{"compound": "Pd₃Ni", "space_group": "P6₃/mmc", "system": "(0001) face, 6.6-Å-thick slab", "method": "r2SCAN meta-GGA", "work function φ [eV]": 5.06}
{"compound": "ZrTaC₂", "system": "(010)-oriented slab, ~9 Å thick, outermost Ta replaced by Mo", "method": "HSE06 hybrid DFT", "remark": "doubtful: this k-mesh is coarse for a metal", "work function φ [eV]": 3.46}
{"compound": "C40 NbSi2", "space_group": "P6422", "system": "(11-20) surface, 8.7 Å film", "experiment": "NbSi2 (P6222): work function = 4.19 eV (298 K)", "method": "r2SCAN+SOC", "work function φ [eV]": 4.16}
{"compound": "TiRhCoZn", "space_group": "F-43m", "system": "(110) surface, 8.3 Å film", "method": "DFT (PBEsol)", "work function φ [eV]": 4.60}
{"compound": "Ca₃Ni₄In₄", "space_group": "I4̄3m", "system": "(0 0 1) face, 7.7-Å-thick slab", "method": "r2SCAN meta-GGA", "work function φ [eV]": 4.14}
{"compound": "MgTaGe", "space_group": "P4/nmm", "system": "(0 0 1) face, 14.0-Å-thick slab", "method": "HSE12s", "work function φ [eV]": 4.04}
{"compound": "La₄YAu₅", "space_group": "P4/mmm", "system": "(1 1 0) face, 7.8-Å-thick slab", "method": "r2SCAN meta-GGA", "work function φ [eV]": 2.95}
{"compound": "PdAu4Ag4", "space_group": "I4/mmm", "system": "(001) surface, 6.0 Å film", "method": "optPBE-vdW", "work function φ [eV]": 4.94}